Calculated properties

When the gas-phase reaction SrEt2 → SrHEt + C2H4 is calculated with CCSD(T)//PBE0-D3(BJ) (remark: not checked against measurements), the reaction enthalpy at 298 K is 91.2 kJ mol⁻¹.
We ran HSE06 on r²SCAN geometries on an O atom (bonded to 3 In; to 4 In without the defect; 3.53 Å from the defect) at interstitial H (charge -1; as a hydroxyl; nearest metals Zn at 2.4 Å, Zn at 2.4 Å, Ga at 2.6 Å, In at 2.9 Å and In at 3.5 Å) in amorphous InGaZnO4 with a low mass density of 5.24 g cm⁻³ (remark: such values missed their lab check; a learned potential made the glass; it may ionize in a larger cell; metals trap two of the electrons, and in HSE06 such forms are almost never as stable as charge +1) and found that its NQCC C_Q for ¹⁷O is 2.04 MHz.
When HfCo2Si2 in I4/mmm is calculated with r²SCAN + Boltzmann transport (remark: this method missed its lab check), the ρa(373 K), phonon-limited is 23.6 micro-ohm cm, the ρc(373 K), phonon-limited is 9.66 micro-ohm cm and the direction-averaged phonon-limited resistivity at 373 K is 15.9 micro-ohm cm.
When the gas-phase reaction Cu(dmamp) → Cu + dmamp (dmamp: 1-dimethylamino-2-methyl-2-propoxo) is calculated with PBE0-D3(BJ) (remark: not checked against measurements), the reaction enthalpy for bond cleavage at 298 K is 268.3 kJ mol⁻¹ and the molar reaction entropy Δ_rS_m at 298 K and 1 bar is 148 J/(mol K).